4H-silicon carbide, substitutional In on the Si site, lowest-energy configuration for each charge state by DD-r2SCAN (remark: not checked against measurements) => lowest eigenvalue of the elastic dipole tensor in charge state -1, with the Fermi level at the VBM (positive for lattice expansion) 14.3 eV, second-largest principal value of the elastic dipole tensor P_ij at q = -1 with the Fermi level at the valence band edge (positive sign for expansion) 14.3 eV, maximum principal elastic dipole, charge -1, E_F − E_VBM = 0 (positive for expansion) 18.4 eV
zincblende GaN with 41.7% Lu cation substitution, fully relaxed, single Ga28Lu20N48 SQS by HSE06 on r2SCAN+rVV10 geometries (remark: not checked against measurements) => ΔE_v relative to wurtzite (anion alignment) 0.01 eV, ΔE_c relative to wurtzite (anion-aligned) -0.13 eV
first transition state in the aqueous cleavage of the Si-O bond of SiF3-OB(OH)2 (a cluster model of borosilicate glass) by water, 3 further explicit waters, in pure water, associative path; at this point: Si-O forms by ωB97M-V/SMD//B3LYP-D4 => WBI(Si–O_leaving) 0.75, IAO charge on the central Si atom 2.11 e, IAO atomic charge on the departing O atom -0.88 e, WBI(Si–O, forming) 0.15
dissociative electron attachment to gas-phase MnO(OH) producing MnO⁻ and OH by ωB97M-V//ωB97X-D3(BJ) (remark: not checked against measurements; spin-contaminated) => 0 K thermochemical threshold energy 2.27 eV
w-AlN(0001) parallel-plate capacitor (VN(110) plates, shorted, V = 0), single-domain slab with 8 cation planes, VN in the NaCl structure strained to fit it, atomically abrupt interfaces by PBEsol with a finer k-mesh on r2SCAN+rVV10 geometries (remark: the same calculation in r2SCAN+rVV10 missed its lab check; the electrode is strained by up to 7.3%; an electrode reconstructed; includes any change in the interface's bonding) => n-type Schottky barrier for P away from the electrode relative to P toward it 0.46 eV
H-terminated Si(100)-(2×1) (initially one H per dimer atom) with 3.4 H atoms per nm² replaced by Cl, recoil ejection of SiCl from the surface, COM kick to SiCl along the outward normal, E_recoil = 10.13 eV, 3 Si-Si bonds to slab, group's Si at depth 1.96 Å from topmost atom, A_cell = 1.18 nm², T = 0 K, one run by r2SCAN molecular dynamics => ΔE_pot at 9.46 fs 0.97 eV, ΔE_pot at 19.61 fs 2.87 eV, ΔE_pot at 32.69 fs 4.94 eV, ΔE_pot at 47.8 fs 6.16 eV, ΔE_pot at 65.4 fs 6.91 eV, ΔE_pot at 85.2 fs 7.17 eV
gas-phase dissociation Ti(NCO)(OMe)3 → Ti(NCO)(OMe)2 + OCH3 by PBE0-D3(BJ)//ωB97X-D3(BJ) (remark: not checked against measurements) => dissociation energy at 0 K 3.87 eV
S_Ga point defect in suspended monolayer GaS by r2SCAN+rVV10 + SOC (remark: such values missed their lab check) => charge-state transition level (+/0) referenced to the VBM 0.27 eV, charge-state transition level (+/0) under the CBM 2.53 eV, charge-state transition energy E(+1/0) on the absolute vacuum scale -6.22 eV, charge-state transition level (0/-) referenced to the VBM 0.95 eV, charge-state transition level (0/-) under the CBM 1.85 eV, charge-state transition energy E(0/-1) on the absolute vacuum scale -5.54 eV